r2SCAN+U+rVV10 run on CsCuMn2I8 (P-3, #147) finished: partial DOS of Cu 3d states at E_F per eV and Cu atom = 0.49, partial DOS of Mn 3d states at E_F per eV and Mn atom = 0.078, partial DOS of I 5p states at E_F per eV and I atom = 0.45
r2SCAN+rVV10 run on CaY4Sb5 (Immm, #71) finished: average Bader volume per Ca atom = 14.5 Å3, average Bader volume per Y atom = 17.0 Å3, average Bader volume per Sb atom = 43.5 Å3
r2SCAN run on HfMnSi (P-62m, #189) finished: density of states at the Fermi level with spin-orbit coupling = 0.35 per eV per atom, cohesive energy with SOC = 5.35 eV per atom
r2SCAN run on Ba2SrIn2 (P-3m1, #164) finished: product of resistivity and electron mean free path along the least favourable axis = 185 ×10⁻¹⁶ Ω m²